First-principles data

* tetragonal Ir2Ni4GaSi in P-4m2, tetragonal, cobalt substituting for silicon, substitution level 1/4: PBEsol density of electronic states g(E) within roughly 0.4 eV on either side of the Fermi level 1.111 states/eV per atom, spin polarisation near the Fermi level -18.69 %, total spin magnetic moment of the cell 7.7 μB, largest local magnetic moment (spin contribution) 1.611 μB
* orthorhombic Fe2Pd5Au in Pbam, orthorhombic, neutral palladium-on-gold antisite, 32 atoms per supercell: r2SCAN density of electronic states g(E) within roughly 0.4 eV on either side of the Fermi level 0.733 states/eV per atom, spin polarisation near the Fermi level -56.27 %, total spin magnetic moment of the cell 34.71 μB, largest local magnetic moment (spin contribution) 3.609 μB